Simulation summary

formula; system; method; remark; core-level In 3d binding-energy shift (relative to its element's mean in the defect-free film) [eV]
low-density a-InGaZnO4 (ρ = 5.53 g/cm³); "In atom (neighbours O at 1.97, 2.01, 2.07 and 2.20 Å; nearest metal Ga at 2.75 Å; 3.32 Å from the defect) at an O vacancy (charge +2; the missing O was bonded to 2 In and 1 Zn; nearest metals Zn at 2.8 Å, In at 2.9 Å, Zn at 3.2 Å, In at 3.3 Å and Ga at 3.6 Å)"; LAK ΔSCF on r2SCAN geometries; "not checked against measurements; a learned potential made the glass; without the cell's charged background, about 0.2 eV higher per unit of positive charge"; 0.15